DFT-LDA run on CaTi₄S₈ [R-3m, rhombohedral], [11-20] axis strained uniaxially by +2% finished: electronic DOS in a window of about ±0.4 eV centered on the Fermi energy = 0.480 states/eV per atom
rev-vdW-DF2 run on ZrMoS4 [P3m1] finished: electronic DOS in a window of about ±0.4 eV centered on the Fermi energy = 0.376 states/eV per atom
GGA-PBEsol run on Pb₂SnNb₃O₉ [P-3m1, trigonal], [11-20] axis strained uniaxially by +1% finished: electronic DOS in a window of about ±0.4 eV centered on the Fermi energy = 0.355 states/eV per atom, E(ε) − E(0) = 0.185 meV atom⁻¹, σ_uniaxial (tensile > 0) = 0.615 GPa
GGA-PBE run on Hf6TaC7 [R-3m] finished: electronic DOS in a window of about ±0.4 eV centered on the Fermi energy = 0.190 states/eV per atom
GGA-PBEsol run on Nb3TaO8 [C222], at 8 GPa (remark: doubtful: the average over energy may be far from the value at the Fermi level itself, and can even change the other way) finished: electronic DOS in a window of about ±0.4 eV centered on the Fermi energy = 0.195 states/eV per atom
r²SCAN run on Sr₃Nb₂S₇ [C2/m, monoclinic], under 1 GPa finished: electronic DOS in a window of about ±0.4 eV centered on the Fermi energy = 0.263 states/eV per atom
r²SCAN run on VW₃Si₈ [Immm, orthorhombic] (remark: doubtful: the average over energy may be far from the value at the Fermi level itself, and can even change the other way) finished: electronic DOS in a window of about ±0.4 eV centered on the Fermi energy = 0.233 states/eV per atom
DFT-LDA run on MoTa₃Co₈ [P3m1, trigonal] finished: electronic DOS in a window of about ±0.4 eV centered on the Fermi energy = 1.435 states/eV per atom